Calculated properties

| compound | space group | system | functional | remark | heat of formation [eV/atom] | experimental value |
|---|---|---|---|---|---|---|
| trigonal Si3H | P-3m1, No. 164 | sheet, layer count 1 | r²SCAN | doubtful: it includes the strain energy of another functional's geometry | 0.03 | - |
| MgCd3Cu8 | P-4m2 | - | MACE-MPA-0 (machine-learned potential) | - | -0.04 | - |
| α-LiBO2 | - | - | GGA-PBEsol | - | -2.45 | formation enthalpy = -246.7 kcal/mol (298 K) |
| TaMoN2 | P63/mmc | - | r²SCAN+rVV10 | doubtful: it includes the strain energy of another functional's geometry | -1.00 | - |
| monoclinic Hf2TiSnO8 | P2, No. 3 | - | DFT-LDA | - | -3.31 | - |
| orthorhombic AuCdSn8 | C222, No. 21 | - | MACE-MPA-0 (machine-learned potential) | - | 0.00 | - |
| tetragonal Pb2MoWO8 | I-4, No. 82 | - | GGA-PBEsol | - | -1.92 | - |
| orthorhombic MgSn4GeO6 | Pmm2, No. 25 | - | r²SCAN | doubtful: it includes the strain energy of another functional's geometry | -1.49 | - |
| orthorhombic BAlIn2Sb2As2 | Amm2, No. 38 | - | PET-OMAD-S (machine-learned potential) | - | 0.09 | - |
| tetragonal Ba3GeO5 | I4/mcm, No. 140 | - | GGA-PBE | doubtful: it includes the strain energy of another functional's geometry | -2.42 | - |
| MgGeO3 | R32 | - | GGA-PBEsol | - | -2.21 | MgGeO3 (phase not stated): formation enthalpy = -1208.3 kJ/mol, or -2.5046 eV/atom (298 K) |
| orthorhombic Y2O3 | Pbcn, No. 60 | - | r²SCAN | - | -3.83 | Y2O3 (Ia-3): formation enthalpy = -1906.7 kJ/mol |